Simulation summary

amorphous InGaZnO4 with a low mass density of 4.75 g cm⁻³, O atom (bonded to 2 In and 2 Zn; 3.22 Å from the defect) at interstitial H (charge -1; as a hydroxyl; nearest metals Zn at 2.5 Å, In at 2.6 Å, Zn at 2.6 Å, In at 3.0 Å and Zn at 3.0 Å) by HSE06 on r²SCAN geometries (remark: such values missed their lab check; a learned potential made the glass; it may ionize in a larger cell; metals trap two of the electrons, and in HSE06 such forms are almost never as stable as charge +1) → nuclear quadrupole coupling constant C_Q of ¹⁷O 2.29 MHz
rocksalt (RS) GaN supercell with substitutional doping of 4.17 Mg per 100 cations and 4.17 O per 100 anions, stress-free, one quasi-random Ga46Mg2N46O2 cell by r²SCAN+rVV10 → mean Bader charge on Ga atoms 1.76 e, mean Bader charge on Mg atoms 1.73 e, mean Bader charge on O atoms -1.45 e, mean Bader charge on N atoms -1.78 e
bare Cu(100) surface, ordered monolayer of the thiol C2H6S (R-SH → RS* + ½ H2, R = ethyl), 5.26 molecules per nm², 2 per cell by optB88-vdW on rev-vdW-DF2 geometries (remark: not checked against measurements; noisy by about 0.05 eV) → work function of the surface without the monolayer 4.83 eV
cubic-derived (Fm-3m) HfO2 (111) film with 5 layers of metal ions and vacuum on both sides, at -1.5% biaxial strain, bare, held to its symmetry by PBEsol on r²SCAN+rVV10 geometries (remark: not checked against measurements; keeps its phase only while its symmetry is held) → surface energy γ (mean of both faces, relative to the equally strained crystal) 0.9 J/m2, E_rel (ref. bulk m-phase, P21/c, at zero strain) 457.2 meV per cation, vacuum-level difference ΔE_vac between the two sides (absolute value) 0.00 eV
2H-tungsten(IV) sulfide (P6_3/mmc, No. 194), H interstitial (H(i)), 2H polytype, at the measured lattice, charge 0, Cs symmetry, local vibrational mode: the 4th highest of 4, mostly of atoms other than the defect's H, in a phonon gap by r2SCAN meta-GGA → normalized kinetic energy distribution (KED) weight in the mode for a neighboring S atom 1.43 Å away from the defect's H 0.77, proportion of the vibrational mode's kinetic energy localised on the hydrogen of the defect 0.06
amorphous InGaZnO_x (In/Ga/Zn molar ratio 10/1/1), O atom (bonded to 4 In at 2.09 to 2.45 Å), defect-free, quenched sample 2 by HSE06 on r²SCAN geometries (remark: such values missed their lab check; a learned potential made the glass) → nuclear quadrupole coupling constant C_Q of ¹⁷O -1.53 MHz
Ga/Gd co-substituted wurtzite AlN with cation-site fractions of 16.7% Ga and 16.7% Gd, stress-free, one quasi-random Al32Ga8Gd8N48 cell by r²SCAN+rVV10 (remark: this method missed its lab check) → in-plane optical dielectric constant (perpendicular to c) 5.07, high-frequency dielectric constant parallel to the c axis 5.15
gas-phase reaction MoCpEt(CO)3 + SiH4 → MoCpH(CO)3 + SiH3Et by transition-state theory on CCSD(T)//PBE0-D3(BJ) (remark: not checked against measurements; oxidative addition wasn't searched) → common logarithm of the pseudo-unimolecular rate constant in s⁻¹ at 200 °C with the co-reactant at 100 Pa -28.0, common logarithm of the pseudo-unimolecular rate constant in s⁻¹ at 300 °C with the co-reactant at 100 Pa -22.6, common logarithm of the pseudo-unimolecular rate constant in s⁻¹ at 400 °C with the co-reactant at 100 Pa -18.8